{"formula": "KPu2SnCl8", "sg": "P2/m", "xc": "r2SCAN+U", "spontaneous magnetization [T]": 0.33, "P(EF) [%]": 100}
{"formula": "Cs3TlMn2Cl9", "sg": "P-3m1, #164", "xc": "HSE06 hybrid DFT", "computed bandgap energy [eV]": 0.16}
{"formula": "C6H6BrN5", "sg": "P21, #4", "xc": "r2SCAN+rVV10 shifted to the HSE06 gap", "long-wavelength refractive index": 1.82, "electronic dielectric constant": 3.31, "n(589 nm)": 1.88, "birefringence in the long-wavelength limit": 0.308, "Δn at 589 nm": 0.346, "constringence": 17}
{"formula": "Sc3AlO", "sg": "Pm-3m, #221", "xc": "r2SCAN meta-GGA", "real permittivity ε′ at 633 nm": 2.0, "imaginary part of the dielectric function at 633 nm": 27}
{"formula": "ordered BaTe0.25S0.75", "sg": "Cmmm, #65", "xc": "r2SCAN+rVV10 shifted to the HSE06 gap", "long-wavelength refractive index": 2.18, "electronic dielectric constant": 4.76, "n(589 nm)": 2.32, "birefringence in the long-wavelength limit": 0.005, "Δn at 589 nm": 0.014, "photon energy at which the direct absorption coefficient reaches 1 μm⁻¹ [eV]": 2.85}
{"formula": "ordered SrAg3In0.5Ga0.5", "sg": "C2/m, #12", "xc": "r2SCAN meta-GGA", "magnitude of e²qQ/h at the In site [MHz]": 207, "position of the highest-frequency peak in the indium NQR spectrum [MHz]": 34.5, "Vzz at the Ga nucleus [×10²¹ V/m²]": 6.41, "asymmetry parameter of the electric field gradient at Ga": 0.25, "magnitude of e²qQ/h at the Ga site [MHz]": 26.5, "position of the highest-frequency peak in the gallium NQR spectrum [MHz]": 13.4}
{"formula": "ordered Ta1.5Nb1.5Rh", "sg": "Pmm2, #25", "xc": "r2SCAN meta-GGA", "interband ε2 averaged over 800–2500 nm": 62}
{"formula": "La6PtSn2", "sg": "P-62m, #189", "xc": "r2SCAN meta-GGA", "first-neighbor distance r(La–Pt) [angstrom]": 3.05, "first-neighbor distance r(La–Sn) [angstrom]": 3.38}